HSE06 predicts that Na2Ba3Bi2Zn2Zr2O7 (I4/mmm) (remark: without spin-orbit coupling) has a theoretical bandgap energy of 0.57 eV. revTPSS gives Ta2W2Pt (P4/nmm) a theoretical bandgap energy of 0.00 eV. HSE06 predicts that Bi7Ir(PO4)8 (P1) has a theoretical bandgap energy of 3.61 eV. HSE06 gives Be27PoS26 (F-43m) a theoretical bandgap energy of 3.31 eV. HSE06 predicts that ScHf4TaO12 (P21212) has a theoretical bandgap energy of 5.78 eV. G0W0 with spin-orbit coupling predicts that MgCdSi2As4 (I-4) has a theoretical bandgap energy of 2.02 eV. HSE06 predicts that RbNaO (R-3m) has a theoretical bandgap energy of 2.46 eV. HSE06 predicts that LiAlSi2As4 (Pc) has a theoretical bandgap energy of 1.75 eV. HSE06 gives Hf4As8O27 (P21) a theoretical bandgap energy of 4.59 eV. GW (G0W0@r2SCAN) gives beryllium silicon nitride (Pna21) (start: r²SCAN) a theoretical bandgap energy of 6.40 eV. HSE06 gives Cs2Ba (P63/mmc) a theoretical bandgap energy of 0.00 eV. GW (G0W0@r2SCAN) gives Y2VO4(PO4) (I-4m2) a theoretical bandgap energy of 5.87 eV. r2SCAN gives PbNb8O21 (P2/c) a theoretical bandgap energy of 3.06 eV. DD-r2SCANH with spin-orbit coupling gives LiIn2S3Cl (P4332) a theoretical bandgap energy of 3.81 eV. HSE06 predicts that CdInF3 (P4/nmm) has a theoretical bandgap energy of 1.32 eV. HSE06 predicts that SrGeO2(OH)2 (Fdd2) has a theoretical bandgap energy of 5.68 eV.